Simulation summary

Calculations on ordered Si$_{0.5}$Ge$_{0.25}$Sn$_{0.25}$ (P3m1, #156) (+1.5% biaxial strain in the (0001) plane) with HSE06 yield a calculated band gap of 0.00 eV. With optB88-vdW, we obtain for Hf4S5Te3 (Pm) a calculated band gap of 0.00 eV. With r2SCAN, we obtain for AlFeLa$_{2}$O$_{6}$ (P4/mmm, #123) (remark: doubtful) a magnetic moment of 0.47 μB/atom. With PBEsol, we obtain for Ga2B3P5 (Imm2) (+1.2% uniaxial strain along [001]) (remark: doubtful: the gap is so narrow that the bands may be inverted) a hole mass (harmonic mean over directions) of 0.302 m_e. With LDA (VWN), we obtain for HfSTe (P3m1, #156) (remark: doubtful) a density of states within about 0.2 eV of the Fermi level of 0.186 states/eV per atom. In the lab, Y2MgS4 (phase not stated) shows a band gap of 2.38 eV (monoclinic). With HSE06, we obtain for spinel Y$_{2}$MgS$_{4}$ (Fd-3m, #227) a calculated band gap of 2.78 eV. Calculations on Zn$_{2}$GeSiN$_{4}$ (P2$_{1}$, #4) (-2% uniaxial strain along [100]) with rSCAN yield a calculated smallest direct gap of 3.012 eV. Calculations on ordered PtSi$_{0.25}$Ge$_{0.75}$ (R3, #146) (on the lattice of Co4SiGe3) with PBE yield a density of states at the Fermi level of 0.238 states/eV per atom. With r2SCAN, we obtain for CaCdMg$_{2}$Te$_{4}$ (Cm, #8) a volume of 36.7 Å³/atom. Calculations on VTi$_{3}$C$_{2}$N$_{2}$ (R3m, #160) (-4.5% biaxial strain in the (0001) plane, other dimensions held) with r2SCAN yield a density of states within about 0.2 eV of the Fermi level of 0.364 states/eV per atom, an energy relative to the unstrained cell of 95.49 meV/atom and a mean in-plane stress, positive in tension of -38.69 GPa. With PBEsol, we obtain for LaB2C2 (P4/mbm) (+1.5% uniaxial strain along [110]) a mean transverse strain of -0.340 %. Calculations on GaAlSbBi (P3m1) with PBE yield a formation energy of -0.04 eV/atom.